Calculated properties

GGA-PBEsol run on Cu (Fm-3m), ordered alloy with Li on 1 of 16 Cu sites, neutral Cu15Li cell of symmetry Im-3m, in tension along [110], other stresses relaxed (remark: not checked against measurements; earlier instabilities weren't tested) finished: ideal tensile strength (first peak of the true stress) = 5.27 GPa, engineering tensile strain at the peak stress = 7.5 %, change in the ideal tensile strength from the pure host's = -7.1 %